Compound & Symmetry & experiment & Method & Remark & Heat of formation [eV/atom] \\
\hline
tetragonal MnCoKAs2 & I-4m2, No. 119 & - & PW91 & doubtful: it includes the strain energy of another functional's geometry & -0.35 \\
Ge2Sb2SeS4 & Cm & - & LDA & - & -0.29 \\
InVC2 & R3m & - & BLYP & doubtful: it includes the strain energy of another functional's geometry & 0.47 \\
monoclinic SnTiSSe3 & Pm, No. 6 & - & PET-OMAD-S (machine-learned potential) & doubtful: it includes the strain energy of another functional's geometry & -0.72 \\
trigonal Cd5MgO6 & P3m1, No. 156 & - & PBE & - & -1.25 \\
tetragonal NbHf2AlO8 & I-4, No. 82 & - & SevenNet-l3i5 (machine-learned potential) & - & -3.10 \\
InScAl2O6 & R3 & - & PBE & doubtful: it includes the strain energy of another functional's geometry & -2.69 \\
SrCl2 & Pnnm & SrCl2 (Fm-3m): formation enthalpy = -833.85 kJ/mol (298.15 K) & r2SCAN & - & -2.81 \\
orthorhombic Ni2GeSi & Pmc21, No. 26 & - & revPBE & doubtful: it includes the strain energy of another functional's geometry & -0.28 \\
PdNb2S3Se3 & Cm & - & MACE-MPA-0 (machine-learned potential) & doubtful: it includes the strain energy of another functional's geometry & -0.73 \\
Nb3S2O2 & Pm & - & rSCAN & doubtful: it includes the strain energy of another functional's geometry & -1.69 \\
rhombohedral Al2NP & R3m, No. 160 & - & PET-OMAD-S (machine-learned potential) & - & -0.69 \\